| Formula | System | Theory | Remark | Integrated IR absorption intensity per cell, polarised along the surface normal [km/mol] |
|---|---|---|---|---|
| (101)-oriented alpha-cristobalite SiO<sub>2</sub> with 4.9 Q3 Si-OH surface sites per nm² | band of the antisymmetric C-H stretch of CH3 bonded to Si (6 modes per cell) at the reacting site before the step O-SiMe3* + BCl3 → O-BCl2* + SiMe3Cl (earlier: SiMe3(NMe2) binds at O-H and loses NMe2 as HNMe2), A<sub>cell</sub> = 1.6 nm² | r2SCAN+rVV10 | not checked against measurements | 17 |